First-principles data

[HSE06 hybrid DFT] Fe-doped polar orthorhombic HfO2 (Pca2₁) with Fe on 18.8% of cation sites and charge-compensating vacancies on 4.69% of O sites, stress-free, one quasi-random Hf26Fe6O61 cell (remark: not checked against measurements): calculated band gap (counting any defect levels) = 3.42 eV
[DD-r2SCAN] baddeleyite-type HfO2, Ir at an interstitial site, net spin 1 μB at charge 0 and 0 μB at charge -1, in a metastable form at charge -1 (remark: one charge is never the lowest (negative U); the host also self-traps holes; such barriers missed their lab check, and real ones can be far lower): Marcus capture barrier (hole capture at charge -1) = 1.75 eV
[r2SCAN meta-GGA] Ta (Im-3m), free-standing 1.4 nm thick (110) film, 6 atomic layers, 300 K, current along [1-1-1] (remark: not checked against measurements): ballistic conductance per width = 24.1 G₀/nm, ballistic conductance per cross-sectional area = 1.33 ×10¹⁵ S/m², ratio to the bulk's ballistic conductance per area = 0.780, ratio to the bulk's conductivity (at the same constant relaxation time) = 0.616
[rev-vdW-DF2] CH2CCH/Mo(321) adsorption system: shortest bond from adsorbate C to surface Mo = 2.23 Å, C-H bond length within the adsorbate = 1.10 Å, longest C-C bond length within the adsorbate = 1.47 Å
[transition-state theory on ωB97M-V//r2SCAN+rVV10 with a CCSD(T) cluster correction] mono-Cl-terminated Si(100)-(2×1) (one Cl bonded to each dimer atom), etch step (*Si)2(*SiCl)SiCl + HCl(g) → (*Si)2SiCl2 + *SiHCl (HCl breaking the Si-Si dimer bond), 1.18 nm² cell (remark: r2SCAN+rVV10 missed its lab check on barriers; a lower path may exist): log10 of the rate of crossing the barrier in s⁻¹ (from the gas at 1 Torr, per free site, 25 °C) = -27.3, log10 of the rate of crossing the barrier in s⁻¹ (from the gas at 1 Torr, per free site, 250 °C) = -14.5, log10 of the rate of crossing the barrier in s⁻¹ (from the gas at 1 Torr, per free site, 600 °C) = -7.6, log10 of the rate constant of crossing the barrier in s⁻¹ (from the adsorbed state, 25 °C) = -21.1
[optB88-vdW//r2SCAN+rVV10] bare C54-TiSi2(001), reaction Mo(MeCp)(CO)2(NO) → Mo(MeCp)(CO)2* + NO* (Mo(MeCp)(CO)2(NO) = dicarbonyl(methylcyclopentadienyl)(nitrosyl)molybdenum), 1.57 nm² cell (remark: not checked against measurements; the slab has a lower form): reaction energy (from the separated reactants to the adsorbed products) = -4.93 eV
[optB88-vdW//rev-vdW-DF2] AlH(N(CH3)2) surface species on Al-terminated Al3Ti(110) (remark: the same calculation in rev-vdW-DF2 missed its lab check): formation energy (against Al(s), CH4(g), NH3(g) and H2(g)) = 0.15 eV
[r2SCAN on HSE06 geometries] quartz (SiO2) (P3_221), substitutional Mg on the Si site next to H at an interstitial site, charge 0, spin 1/2, about C1 symmetry, nucleus: Si with 4 O at 1.61 Å, 1.61 Å from the atom with the most spin: net spin on the atom (in its Voronoi cell) = -0.002 electrons